DFT results

Cu9EuMg2 in P63/mmc, No. 194 | r2SCAN+D3(BJ) | total magnetic moment per atom 0.6 μB per atom
InCoAu2Sn2 in Immm | r2SCAN (remark: doubtful: it relaxed to a cell whose proportions differ from the given one's by over 8%) | total magnetic moment per atom 0.2 μB per atom
MnCoP in Pnma, -2.25% biaxial strain in the (001) plane | PBE | total magnetic moment per atom 1.0 μB per atom; vs measured: unstrained MnCoP (Pnma): saturation moment per atom = 1 μB (approximate)
tetragonal MnCuAs in P4/nmm, No. 129 | LDA | total magnetic moment per atom 0.0 μB per atom